DFT-HSE06 gives a Se$_\text{O}$ center in monoclinic ZrO$_2$ (most favourable atomic arrangement for each defect charge) (remark: the supercell may bias an open shell's anisotropy; not checked against measurements) a linear strain dependence of the formation energy under in-plane biaxial tension on (001), defect charge -1, Fermi level pinned at the valence band edge of -385 meV/% and a dE^f/dε under [100] uniaxial tension, charge state -1, E$_F$ = E$_V$ of -68 meV/%. PBEsol ΔSCF on r²SCAN+rVV10 geometries gives a C atom (in C12H33HfN4; bonded to 3 H and N; 1.6 Å above the adsorbate-free surface's top heavy atom; one of 2 alike) of reacted Hf(NEtMe)4 (turned into C12H33HfN4 (with H from the slab, on O)) on α-quartz SiO2(0001) with 9.7 geminal silanols per nm² (coverage 0.70 per nm²) (remark: its lab check passed, but had no case like this; other products may be lower) a C 1s binding energy (referenced to the vacuum level of the adsorbate-free surface, calibrated to one measured line) of 290.10 eV. HSE06-D3(BJ)//r²SCAN+rVV10 gives the reaction Y(acac)2* + F* → Y vacancy + YF(acac)2(g) at a top Y atom (originally bonded to 8 F) on YF$_3$(010) (lateral cell area of 1.66 nm²) (remark: not checked against measurements; a state may be metastable) an etch product desorption energy of 4.84 eV. rev-vdW-DF2 predicts that the band of the antisymmetric deformation of CH3 bonded to C (2 modes per cell) at the reacting site after the step Si-H* + Hf(NEtMe)4 → Si-NEtMe* + HfH(NEtMe)3 on H/Si(100)-(2×1) at 1 ML coverage (one H on each dimerized Si) (lateral cell size 1.2 nm²) (remark: not checked against measurements; the product may have lower forms) has a per-cell infrared absorption intensity for light polarized normal to the surface of 5.3 km/mol. RPBE//rev-vdW-DF2 gives Ti(CH$_3$)Cl(ads) → TiCl(ads) + CH$_3$(ads) on γ-TiAl(110) with Al termination (remark: this method puts whole depositions too far uphill; may include the slab's own magnetism) a reaction energy E$_{rxn}$, non-interacting separate adsorbates of 0.48 eV. PBEsol + non-self-consistent spin-orbit coupling on rescaled r²SCAN geometries predicts that a free-standing (111) slab, 1.08 nm thick, of cubic RhSi (P2$_1$3) (Rh-terminated upper face with the next Si layer 0.81 Å below the cut, dissimilar lower face, 16 atomic layers, I ∥ [10-1] at 300 K) (remark: not checked against measurements) has a width-normalized ballistic conductance of 2.84 G₀/nm, a conductance per unit cross-section in the ballistic limit of 0.204 ×10¹⁵ S/m², a conductance per unit cross section relative to bulk in the ballistic limit of 2.06 and a conductivity relative to bulk at the same constant relaxation time of 0.956. DFT-HSE06 predicts that interstitial C in alpha-Al2O3 (R-3c) (charge +1, spin 1/2, about C1 symmetry, nucleus: O with 4 Al at 1.86 to 1.91 Å, 2.36 Å from the atom with the most spin) (remark: this charge is never the stable one) has a ¹⁷O Fermi contact term of -13.6 MHz, an anisotropic ¹⁷O hyperfine coupling constant b (A∥ = a + 2b) of -3.65 MHz, a N↑ − N↓ in the atom's Voronoi cell of 0.020 electrons, a s contribution to the site's PAW-sphere spin magnetisation of 0.002 electrons and a l = 1 component of the spin population in the atom's PAW sphere of 0.014 electrons. DFT-r2SCAN predicts that the (10-10) surface of GaN (P63mc) (wurtzite structure, 19.3 Å slab, relaxed in the 1×1 cell, cut between atomic planes 1.84 Å apart, with Ga and N outermost on both sides, for the N atom 0.88 Å below the outermost atom) has an outward relaxation relative to the bulk-terminated position of 0.01 angstrom, a displacement parallel to the surface from the ideal bulk site of 0.01 angstrom, a Bader charge of -1.59 e and a shortest nitrogen-gallium distance of 1.901 angstrom.